Simulation summary

* hydroxylated (101) face of α-cristobalite SiO2 with 4.9 OH nm⁻² present as single silanols, band of the bend of CH bonded to two C and Ir (the 4th highest in wavenumber of 8 such; one mode per cell) at the reacting site after the step O-H* + Ir(EtCp)(cod) → O-Ir(cod)* + EtCpH (cod = 1,5-cyclooctadiene), 1.6 nm² surface cell: DFT (PBEsol) (remark: such values missed their lab check in r2SCAN+rVV10; another conformer than in r2SCAN+rVV10; the product may have lower forms) harmonic vibrational frequency 990 cm⁻¹
* HfO2 in Pca21, no. 29, H_i–Y_Hf pair, charge +1, C1 symmetry, local vibrational mode: the highest of 2, mainly a stretch of O-H: DFT (r2SCAN) harmonic frequency 3605 cm⁻¹, harmonic LVM frequency ω after D-for-H substitution at the defect 2621 cm⁻¹, ω_harm (¹⁶O→¹⁸O, one O at 0.97 Å from defect H) 3594 cm⁻¹
* clean (0001) face of α-phase Al2O3, band of the symmetric Si-C stretch of CH3 bonded to Si (one mode per cell) at the reacting site after the step SiMe2(NMe2)2 → SiMe2(NMe2)* + NMe2*, 1.4 nm² surface cell: r2SCAN+rVV10 (remark: such values missed their lab check in r2SCAN+rVV10; other bonds also changed, which the equation doesn't show; the product may have lower forms) harmonic vibrational frequency 707 cm⁻¹
* β-Si3N4(0001) with surface densities of 6.0 nm⁻² for NH2 and 6.0 nm⁻² for NH, band of the symmetric C-H stretch of CH2 bonded to two C (one mode per cell) at the reacting site after the step N-H* + Ru(EtCp)(dmpd) → N-Ru(EtCp)* + Hdmpd (dmpd = 2,4-dimethylpentadienyl), 1.5 nm² surface cell: rev-vdW-DF2 (remark: such values missed their lab check in r2SCAN+rVV10; the product may have lower forms) harmonic vibrational frequency 2896 cm⁻¹
* 4H-SiC, point defect Mg_Si, 4H polytype, charge 0, C3v symmetry, local vibrational mode: the 3rd highest of 3, mostly of atoms other than the defect's Mg, degenerate, in a phonon gap: PBEsol at r2SCAN's lattice (remark: its lab check passed, but had no case like this) harmonic wavenumber for a supercell of 96 lattice sites with single-k-point sampling 640 cm⁻¹
* adsorbate-free Ru(0001), band of the antisymmetric C-H stretch of CH3 bonded to Al (2 modes per cell) at the reacting site before the step AlMe2* → AlMe* + Me* (earlier: AlMe3 monomer dissociates at its bond to Me), 1.0 nm² surface cell: DFT (PBEsol) (remark: such values missed their lab check in r2SCAN+rVV10; one Me had left the Al atom beforehand, which the equation doesn't show; other bonds also changed, which the equation doesn't show) mean harmonic wavenumber weighted by IR intensity 3042 cm⁻¹
* otherwise hydrogen-covered silicon (110) face, band of the bend of SiH bonded to Ge and two Si (4 modes per cell) at the reacting site after the step Si2H6(g) → Si2H5* + H* (at two bonded surface atoms (bare Si and bare Ge)), 1.3 nm² surface cell: r2SCAN+rVV10 (remark: the product may have lower forms) mean harmonic wavenumber weighted by IR intensity 629 cm⁻¹, ν̃_harm with H replaced by ²H 472 cm⁻¹
* amorphous InGaZnO4 surface carrying 6.9 × 10¹⁴ OH/cm², band of the rock of CH3 bonded to C (the 2nd highest in wavenumber of 3 such; 2 modes per cell) at the reacting site before the step O-H* + O-SiH2(NHtBu)* → (O)2SiH2* + tBuNH2 (earlier: SiH2(NHtBu)2 binds at O-H and loses NHtBu as tBuNH2), 1.2 nm² surface cell: DFT (PBEsol) (remark: such values missed their lab check in r2SCAN+rVV10; one small patch, and a learned potential made the glass) mean harmonic wavenumber weighted by IR intensity 1014 cm⁻¹